Simulation summary

Ru2OsFeTa12 (Cm) / r2SCAN+rVV10 / density of states within about 0.4 eV of the Fermi energy: 0.577 states/eV per atom
atokite (SnPd3) / PET-OMat-S+D3(BJ) (machine-learned potential) / E_f: -0.6 eV/atom
CuFe2Sc5 (Fmmm), neutral vacant Sc site (5-fold site), calculated in a cell of 32 atoms / PBEsol / density of states within about 0.4 eV of the Fermi energy: 1.109 states/eV per atom / spin polarization P close to the Fermi level: -13.96 % / net magnetic moment of the simulation cell (spin only): 3.319 μB / largest atomic spin magnetic moment: 1.153 μB
MoNi2 (Cmcm), (001) surface, 8.3 Å film / MS1 (remark: doubtful: it includes the strain energy of another functional's geometry) / surface energy γ: 2.5 J/m²
CaIn2Zn4 (I4/mmm) / LDA (remark: doubtful) / density of states within about 0.4 eV of the Fermi energy: 0.368 states/eV per atom
Nb2Hf2CN3 (P4/mmm), neutral Nb antisite on the Hf site (next to 2 C and 4 N), 32-atom host supercell, chemical potentials taken from the elemental phases / r2SCAN+SOC (remark: doubtful: it includes the strain energy of another functional's geometry) / formation energy E_f: 1.2 eV
D022 Al3Ta / WC / density of states within about 0.4 eV of the Fermi energy: 0.192 states/eV per atom
Ag2SrTe2(001) surface (C2/c), 10.1 Å slab / PBEsol / calculated bandgap: 1.5 eV